crystal  space group  case  method  remark  result
Ir  Fm-3m  randomly placed interstitial N atoms, 12.0 per 100 lattice sites  DFT-PBEsol  -  typical N–N nearest-neighbor distance 3.06 Å; typical separation of N from its nearest Ir neighbour 1.93 Å; typical Ir–Ir nearest-neighbor distance 2.61 Å
HfN (hafnium(III) nitride)  Fm-3m, cubic  randomly located nitrogen vacancy defects (V_N), 2.9 defects per 100 lattice sites, i.e. 6% of the N sublattice  DFT-PBEsol  -  typical N–N nearest-neighbor distance 3.16 Å; typical separation of N from its nearest Hf neighbour 2.23 Å; typical Hf–Hf nearest-neighbor distance 3.14 Å
Ru<sub>54</sub>Ta<sub>36</sub>N<sub>10</sub> as a non-crystalline solid  -  prepared by the melt-quenching technique  DFT-PBEsol  a learned potential made the glass  typical nearest-neighbour N–N separation 2.86 Å; typical separation between each N atom and its closest Ta atom 2.07 Å; typical separation between each N atom and its closest Ru atom 2.13 Å; typical nearest-neighbour Ta–Ta separation 2.96 Å; typical separation between each Ta atom and its closest Ru atom 2.55 Å; typical nearest-neighbour Ru–Ru separation 2.58 Å
W<sub>2</sub>N (ditungsten nitride)  I4<sub>1</sub>/amd, tetragonal  randomly located tungsten vacancy defects (V_W), 6.2 defects per 100 lattice sites, i.e. 9% of the W sublattice  DFT-PBEsol  -  typical N–N nearest-neighbor distance 2.81 Å; typical separation of N from its nearest W neighbour 2.07 Å; typical W–W nearest-neighbor distance 2.70 Å
amorphous W36Si54N10  -  melt-quenched  DFT-PBEsol  a learned potential made the glass  typical nearest-neighbour N–N separation 2.88 Å; typical separation between each N atom and its closest W atom 2.05 Å; typical separation between each N atom and its closest Si atom 1.78 Å; typical nearest-neighbour W–W separation 2.78 Å; typical separation between each W atom and its closest Si atom 2.48 Å; typical nearest-neighbour Si–Si separation 2.47 Å
TaN (tantalum(III) nitride)  Fm-3m, cubic  randomly located nitrogen vacancy defects (V_N), 2.9 defects per 100 lattice sites, i.e. 6% of the N sublattice  DFT-PBEsol  the perfect host distorts too  typical N–N nearest-neighbor distance 2.90 Å; typical separation of N from its nearest Ta neighbour 2.17 Å; typical Ta–Ta nearest-neighbor distance 2.86 Å